At the DFT-HSE06 level, substitutional calcium on the aluminum site adjacent to substitutional gallium on the aluminum site (Ca$_{\mathrm{Al}}$–Ga$_{\mathrm{Al}}$) in AlN (aluminium nitride) (charge 0, spin 1/2, about C1 symmetry, nucleus: Al with 4 N at 1.87 to 1.90 Å, 4.51 Å from the atom with the most spin) shows a quadrupole coupling constant C$_{Q}$(²⁷Al) of -2.37 MHz, a quadrupolar asymmetry parameter η$_{Q}$ of 0.77, a Voronoi spin population of the atom of 0.005 electrons, a p-projected spin magnetization within the atom's PAW sphere of 0.003 electrons and a d-orbital spin population in the atom's PAW sphere of 0.001 electrons.